Compound  Symmetry  System  Functional  Density of electronic states g(E) within roughly 0.2 eV on either side of the Fermi level [states/eV per atom]
Ru6 V5 Zn1(010) slab  Cmmm  slab thickness = 18.9 Å  HSE06 hybrid DFT  0.636